[r²SCAN+rVV10] ThBi (Fm-3m): heat of formation = -0.7 eV atom⁻¹